Calculations on Ca1 Cr1 La1 Mn1 O6 (space group Pc) with r2SCAN+U and HSE06 yield a high-frequency dielectric constant of 5.50, an ε0 − ε∞ of 17.0, a refr. index of 2.34, a refractive index anisotropy (Δn) of 0.008, a below-bandgap Fresnel reflectance of 0.162 and an electronic polarisability of 15.9 Å³ per formula unit.

Calculations on Bi1 O6 Sc1 Sr2 (space group R-3) with DFT-r2SCAN (remark: has imaginary modes) yield a high-frequency dielectric constant of 4.39, a refr. index of 2.09, a refractive index anisotropy (Δn) of 0.023, a below-bandgap Fresnel reflectance of 0.125, an electronic polarisability of 17.5 Å³ per formula unit and a frequency of the highest polar LO mode of 695 cm-1.

With DFT-r2SCAN, we obtain for La2 Mg1 Se5 Zn1 (space group Cmc21) a high-frequency dielectric constant of 7.66, an ε0 − ε∞ of 11.5, a refr. index of 2.77, a refractive index anisotropy (Δn) of 0.008, a below-bandgap Fresnel reflectance of 0.220 and an electronic polarisability of 36.2 Å³ per formula unit.

Calculations on Ag2 F6 Ge1 (space group P21/c) with DFT-r2SCAN yield a high-frequency dielectric constant of 2.40, an ε0 − ε∞ of 3.73, a refr. index of 1.55, a refractive index anisotropy (Δn) of 0.012, a below-bandgap Fresnel reflectance of 0.047 and an electronic polarisability of 9.75 Å³ per formula unit.